{"compound": "Mg4Pt2Ag", "space_group": "R-3m", "method": "rev-vdW-DF2", "computed energy band gap [eV]": 0.00}
{"compound": "Mg3HgAg2", "space_group": "P4/mmm", "method": "r²SCAN-L", "computed energy band gap [eV]": 0.00}